Calculations on a pair of neutral Na and Ru atoms in vacuum (lowest electronic state found, the interaction energy over the bare nuclei's repulsion) with scalar-relativistic r2SCAN (remark: not checked against measurements) yield a screening function (1.1 Å apart) of 0.00846, a screening function (1.2 Å apart) of 0.00598, a screening function (1.3 Å apart) of 0.00413, a screening function (1.4 Å apart) of 0.00286, a screening function (1.5 Å apart) of 0.00201 and a screening function (1.6 Å apart) of 0.00145.
Calculations on a pair of neutral Sn and W atoms in vacuum (lowest electronic state found, the interaction energy over the bare nuclei's repulsion) with scalar-relativistic r2SCAN (remark: not checked against measurements) yield a screening function (0.9 Å apart) of 0.00753 and a screening function (1 Å apart) of 0.00529.
With scalar-relativistic r2SCAN, we obtain for a pair of neutral Cr and La atoms in vacuum (lowest electronic state found, the interaction energy over the bare nuclei's repulsion) (remark: not checked against measurements; r2SCAN's free La atom has a configuration that isn't the lowest in CCSD(T)) a screening function (1.6 Å apart) of 0.000517, a screening function (1.8 Å apart) of 7.37e-05, a screening function (2 Å apart) of -9.41e-05 and a screening function (2.2 Å apart) of -0.000145.
With scalar-relativistic r2SCAN, we obtain for a pair of neutral Ca and Rb atoms in vacuum (lowest electronic state found, the interaction energy over the bare nuclei's repulsion) (remark: not checked against measurements) a screening function (3.25 Å apart) of 0.000114, a screening function (3.5 Å apart) of 2.96e-05 and a screening function (3.75 Å apart) of -3.8e-05.